AlTi₂V₂S₈ [No. 44]; DFT (r2SCAN); mean atomic volume 18.8 Å^3/atom
K₃BaCu₇S₆ [No. 12]; r2SCAN shifted to the HSE06 gap; computed absorption threshold measured from the band-gap energy 0.01 eV; direct absorption edge (α = 10 μm⁻¹) 2.24 eV; optical absorption coefficient for vertical transitions at a wavelength of 589 nm 1.8 per μm; maximum theoretical PV efficiency for a 0.5-micrometer-thick absorber (direct absorption only) 31.0 %